First-principles data

amorphous Ga-Zn oxide (Ga:Zn = 2:1), O atom (bonded to 2 Ga and 2 Zn; 2.21 Å from the defect) at an O vacancy with two H 3.4 and 5.8 Å away (charge +2; as one H on metal and a hydroxyl; the missing O was bonded to 2 Ga and 1 Zn; the metals nearest to the vacant site are Ga at 1.7 Å, Ga at 2.0 Å, Zn at 2.2 Å, Ga at 3.3 Å and Zn at 3.4 Å)
functional: HSE06 on r2SCAN geometries
remark: such values missed their lab check; a learned potential made the glass; includes a lasting rearrangement of the glass
quadrupole coupling C_Q of ¹⁷O: 2.71 MHz